DFT results

## epsilon-Cu3Sn in Pmmn
DFT-r2SCAN results
density ρ: 9.16 g/cm^3
decomposition energy (negative if stable): 32 meV atom⁻¹
cohesive energy of the solid: 3.70 eV/atom
density of states at the Fermi level: 0.26 per eV per atom
measured: density = 8.9 g/cm³ (orthorhombic Cu3Ti type)

## TlNi3S3 in R-3
r2SCAN+rVV10 results
volume: 18.3 Å³ per atom

## YAlSe3 in Pm
G0W0@r2SCAN, before the exciton results
computed QP gap Eg (G₀W₀, no e–h interaction): 3.19 eV

## Sr(SCN)2 in C2/c
DFT-HSE06 results
computed direct band gap: 5.11 eV
computed band gap in the presence of spin-orbit coupling: 5.01 eV
density ρ: 2.45 g/cm^3
decomposition energy (negative if stable): 203 meV atom⁻¹

## HfTeO5 in C2/c
DD-r2SCANH with spin-orbit coupling results
computed electronic band gap: 5.02 eV

## Rb3KCdCl6 in R-3c
DFT-HSE06 results
computed direct band gap: 5.66 eV

## MnAu8Sc7S16 in C2/m
r2SCANh results
density ρ: 5.68 g/cm^3
decomposition energy (negative if stable): 39 meV atom⁻¹

## YMgSn2(100) surface in I-42m
DFT-r2SCAN results
surface energy: 0.79 J/m²

## TmRuP in Pnma
DFT-r2SCAN results
ΔEf: -1.19 eV/atom

## wolframite-type nickel tungsten oxide
HSE06 (on a learned potential's structures, which DFT didn't relax again where its forces were small, with any size correction from that potential's own relaxations, and in HSE06's lattice) results
copper interstitial migration energy along the most favorable pathway (HSE06): 0.289 eV

## TlSmS2 in R-3m
DFT-r2SCAN results
remark: 4f moments left out
net spin moment: 0.00 Bohr magnetons per atom

## phi-AgIn2 in I4/mcm
r2SCAN+rVV10 results
net spin moment: 0.00 Bohr magnetons per atom

## Ti47TaIn16 in Cm
DFT-r2SCAN results
density ρ: 6.05 g/cm^3
cohesive energy of the solid: 4.35 eV/atom
density of states at the Fermi level: 0.748 per eV per atom

## TlPd3O4 in Fm-3m
the study of doping limits (r2SCAN, against HSE06's band edges) results
n-type doping limit (E_CBM − EF): 0.406 eV
p-type Fermi level limit above Ev: -0.16 eV

## TmBi2O4I in P4/mmm
DFT-HSE06 results
remark: 4f levels left out
computed electronic band gap: 2.22 eV

## ordered AgIn0.5Al0.5O2 in P-3m1
DFT-r2SCAN results
compression modulus: 145 GPa

## C5N6 in P3221
DFT-r2SCAN results
shear modulus of elasticity: 3 GPa
tensile modulus: 7 GPa

## SrZnSe2 in P-4m2
r2SCAN+rVV10 results
volume: 30.6 Å³ per atom

## TlV5Se8 in Cm
r2SCAN+rVV10 results
remark: the magnetic order is undecided
maximum atomic magnetic moment μ_max: 1.81 Bohr magnetons
magnetisation μ0M: 0.08 T
ferromagnetic stabilization energy relative to the lowest competing magnetic order: 0.0 meV per magnetic atom

## Hf3Zn11(010) surface in Immm
the study of adsorption in BEEF-vdW (on RPBE's structures) results
Bayesian error estimate σ for the adsorption energy of hydrogen (BEEF-vdW): 0.09 eV
Bayesian error estimate σ for the adsorption energy of nitrogen (BEEF-vdW): 0.39 eV
BEEF-vdW ensemble standard deviation of E_ads(H) − E_ads(N): 0.33 eV

## wurtzite ZnO in P63mc, Si on O's site
r2SCAN, against HSE06's band edges results
peak emission energy Eem of the defect: 0.87 eV
classical capture barrier: 0.25 eV

## Cs24Cr7MoO28 in P1
DFT-HSE06 results
density ρ: 4.75 g/cm^3
decomposition energy (negative if stable): 24 meV atom⁻¹

## ScNbN2(10-10) surface in P6_3/mmc
DFT-r2SCAN results
surface energy: 2.41 J/m²

## Fe13Ge3(100) surface in Pm-3m
DFT-r2SCAN results
surface energy: 1.86 J/m²